MgSc2SiSe6 [R-3, #148] by DFT (PBEsol) -> theoretical smallest direct gap 0.713 eV